First-principles data

We ran r2SCAN+rVV10 on Ni2In9 [P6/mmm] and found that its K_0 is 55 GPa.
When TiNiSi-type LaPtSn is calculated with r²SCAN, the K_0 is 99 GPa.
We ran r²SCAN on PtZn2Al [P6_3/mmc] and found that its K_0 is 137 GPa.
When Gd5Te7 [C2/m] is calculated with r²SCAN, the K_0 is 50 GPa.
We ran r²SCAN on ZrNb2N [P4/nmm] and found that its K_0 is 199 GPa.
We ran r²SCAN on Chevrel-phase SmMo6S8 and found that its K_0 is 94 GPa.
When BaCdAs2O7 [P-1] is calculated with r2SCAN+rVV10, the K_0 is 69 GPa.
We ran r²SCAN on Rb2MnAs2 [Ibam] and found that its K_0 is 20 GPa.
We ran r²SCAN on CaHf2N3 [P-3m1] and found that its K_0 is 209 GPa.
When Ba8Zn7Rh(CO3)8F16 [Pm] is calculated with r²SCAN, the K_0 is 69 GPa.
When CdZn7O8 [P3m1] is calculated with r²SCAN, the K_0 is 142 GPa.
When AgZnGaTe3 [I-42d] is calculated with r²SCAN, the K_0 is 47 GPa.